PBEsol run on MoS2: monolayer MoS2 with 1 Mo, 1 N and 2 O added, and 2 S removed, structure bb8887 finished: energy from the start = 0.03 eV
r²SCAN+rVV10 run on LiSO3Cl (space group C2/m) finished: volume = 16.0 Å³ per atom
r²SCAN run on LaMgSn (space group Pnma) finished: density = 5.50 g/cm³, energy above competing phases = 7 meV/atom, cohesive energy = 3.67 eV/atom
B3LYP-D3(BJ) saddle energies with OrbMol vibrations in Eyring rates run on HF + O=C(O)C(F)(F)C(F)(F)F (180 °C, 3000 Pa) (remark: the pressure is the additive's, beside 1,000 Pa of HF) finished: helper's share of the nitride's rate = 0.99, log10 of the selectivity for nitride = 6.19
r²SCAN run on InP: InP with 2 C and 2 O added, and 1 In and 1 P removed, in charge state −2, structure ef2d87 finished: energy from the start = -3.77 eV
GGA-PBE run on LaRuB2 (space group Pnma) finished: energy of formation = -0.40 eV per atom
r²SCAN run on RuPtP (space group Pnma) finished: volume = 14.5 Å³ per atom
r²SCAN run on TmNi2Ge2 (space group I4/mmm) (remark: 4f moments left out) finished: net moment = 0.00 μB per atom
r²SCAN run on CaBe2Ge2-type BaPt2As2 (112) finished: work function = 3.63 eV
r²SCAN+rVV10 run on CaCuP (space group P63/mmc) finished: volume = 18.1 Å³ per atom
r²SCAN+rVV10 run on CdI (101) (space group I4/mmm) (remark: perhaps lowered by a distortion) finished: surface energy = 0.22 J/m²
r²SCAN run on KPbBiF6 (space group P-6) finished: volume = 15.2 Å³ per atom